Simulation summary

Formula & Space group & Case & Theory & Remark & Result \\
\hline
orthorhombic platinum monosilicide (PtSi) & Pnma & free-standing (010) nanofilm (thickness 0.18 nm), 1 monolayer & DFT-r2SCAN & as cut, the layer is separate chains rather than a bonded sheet; partly reconstructed from the ideal cut & density of states at the Fermi level 0.270 states/(eV atom) \\
amorphous InGaZnO4 & - & Zn atom (bonded to 3 O; 3.54 Å from the defect) at an O vacancy (charge 0; the missing O was bonded to 2 Ga and 1 Zn; nearest metals Ga at 1.3 Å, Zn at 1.9 Å, Ga at 2.5 Å, Ga at 3.1 Å and Zn at 3.4 Å) & LAK on r²SCAN geometries & such values missed their lab check; a learned potential made the glass & quadrupole coupling C_Q of ⁶⁷Zn 53.2 MHz \\